Calculated properties

GGA-PBE predicts that a substitutional As impurity at the P site (As_P) in InP₂S₇Tl (C2, no. 5) (1/6 substitution) has a lattice constant a of 8.973 Å, a lattice constant b of 10.20 Å, a lattice constant c of 6.874 Å, a mean distance from the doped site to its 4 nearest neighbours of 2.205 Å and a change in volume per atom of 1.187 %.
GGA-PBE predicts that Pt substituting for Fe in FePd (R-3m) (1 in 16) has a lattice constant a of 2.720 Å, a lattice constant c of 13.11 Å, a mean distance from the doped site to its 12 nearest neighbours of 2.743 Å and a change in volume per atom of 0.816 %.
GGA-PBE gives CTa (I4/mmm, no. 139) (at a (001) biaxial strain of -2%) a lattice constant a of 3.103 Å and a lattice constant c of 4.504 Å.
r²SCAN predicts that Al substituting for Sn in HfSn2GeO8 (Immm) (1 in 4) has a lattice constant a of 6.187 Å, a lattice constant b of 6.584 Å, a lattice constant c of 6.604 Å, a mean distance from the doped site to its 6 nearest neighbours of 1.957 Å and a change in volume per atom of -2.874 %.